First-principles data

Cl$_{3}$FeRb [Pm$\bar{3}$m], -0.75% [001] uniaxial strain / LDA+U (remark: doubtful: the average over energy may be far from the value at the Fermi level itself, and can even change the other way) / density of states within about 0.4 eV of the Fermi energy: 0.821 states/eV per atom
U$_{2}$Zr [P6/mmm] / PBEsol / density of states within about 0.2 eV of the Fermi energy: 1.977 states/eV per atom / average v$_{F}$: 2.003 10⁵ m/s
In$_{2}$Rh [Pnma] / PBEsol (remark: doubtful: it relaxed to a cell whose proportions differ from the given one's by over 8%) / E$_{f}$: -0.33 eV per atom
Cd$_{2}$PbRb$_{2}$Se$_{4}$ [C2/m], 6 GPa / r2SCAN / longest Cd–X distance (X = first-shell neighbor): 2.752 Å / volume change: -14.68 %
C$_{10}$H$_{9}$BrN$_{2}$O [P$\bar{1}$] / r2SCAN+D4 (remark: doubtful: it includes the strain energy of another functional's geometry) / E$_{f}$: -0.13 eV per atom
IrNbPb₂O₆ [Fm-3m] / SevenNet-l3i5 (machine-learned potential) / lowest zone-centre optic mode frequency (negative when imaginary): -81.63 cm^-1
ZnSiO3 [R3c] / PBEsol / C$_{13}$: 123.0 GPa / C$_{33}$: 383.8 GPa / C$_{44}$: 127.6 GPa / ν$_{VRH}$: 0.255 / longitudinal sound velocity v$_{l}$ (polycrystalline): 8.930 km s⁻¹ / S-wave velocity of the polycrystalline material: 5.124 km s⁻¹
AgIr$_{2}$Rh$_{3}$ [P3m1], +0.75% [0001] uniaxial strain / SCAN / density of states within about 0.2 eV of the Fermi energy: 1.181 states/eV per atom
AuO$_{7}$ScV$_{2}$ [C2] / HSE06 / theoretical smallest direct gap: 3.282 eV
PS$_{6}$SbSn [R3] / HSE06 / theoretical band-gap energy: 0.90 eV
Hf2P3 [Cmcm] / LDA (remark: doubtful: it includes the strain energy of another functional's geometry) / E$_{f}$: -0.93 eV per atom
Na2SrSnSe4 [I-42m] / evGW@r2SCAN / theoretical smallest direct gap: 3.967 eV
InSbSn [P6$_{3}$mc] / MACE-MPA-0 (machine-learned potential) / E$_{f}$: 0.00 eV per atom
ordered NbSe$_{0.5}$S$_{0.5}$ [Cm], biaxial ε$_{∥}$ = +1%, (001) plane / AM05 / density of states within about 0.4 eV of the Fermi energy: 0.655 states/eV per atom
Au$_{3}$B$_{2}$ [Imma] / r2SCAN / density: 14.17 g/cm³ / mean nearest-neighbor separation: 2.251 Å / unit-cell parameter a: 3.218 Å / b-axis lattice constant: 5.608 Å / unit-cell edge length c: 15.91 Å / mean first-shell distance at the Au site: 2.310 Å
Co$_{5}$Ni [Cmmm], +1.6% strain along the [100] axis, no transverse cell relaxation / r2SCAN+rVV10 / theoretical band-gap energy: 0.00 eV
HgPb$_{2}$SnTe$_{4}$ [Cmmm] / TM (remark: doubtful: it includes the strain energy of another functional's geometry) / E$_{f}$: -0.24 eV per atom
Hf3ZrS8 [R-3m] / r2SCAN+D3(BJ) / atomic volume: 22.9 Å³ per atom
C$_{4}$MnNSe$_{5}$ [C2/c] / HLE16 (remark: doubtful) / CBM effective mass: 2.57 mₑ
HfTiGe2O8 [Imm2], +0.75% biaxial strain in the (001) plane / HSE06 / unit-cell parameter a: 6.431 Å / b-axis lattice constant: 6.534 Å / unit-cell edge length c: 5.971 Å / density: 6.614 g/cm³ / mean nearest-neighbor separation: 1.902 Å / smallest first-neighbour distance of germanium: 1.859 Å
Cr$_{4}$Cu$_{3}$LuO$_{12}$ [Im$\bar{3}$] / PBEsol / C$_{44}$: 105.5 GPa / highest spin moment of any atom: 1.729 μ_B / ν$_{VRH}$: 0.301 / longitudinal sound velocity v$_{l}$ (polycrystalline): 7.548 km s⁻¹ / S-wave velocity of the polycrystalline material: 4.024 km s⁻¹ / Θ$_{D}$ (elastic): 637.0 K
Cu$_{2}$HgO$_{4}$Si [Pmn2$_{1}$], -2.25% [010] uniaxial strain / r2SCAN / unit-cell parameter a: 6.551 Å / b-axis lattice constant: 5.058 Å / unit-cell edge length c: 5.735 Å / density: 7.336 g/cm³ / mean nearest-neighbor separation: 1.806 Å / smallest first-neighbour distance of copper: 1.970 Å
Au$_{5}$Co [P4/mmm], biaxial ε$_{∥}$ = +1.5%, (001) plane / r2SCAN+rVV10 (remark: doubtful: the run may have ended in a false, metastable or unconverged electronic or spin state) / magnetic moment: 0.33 μB per atom
O$_{8}$SrTiV$_{2}$ [P$\bar{3}$m1], relaxed from P$\bar{3}$m1 / LDA (remark: doubtful: it includes the strain energy of another functional's geometry) / E$_{f}$: -3.03 eV per atom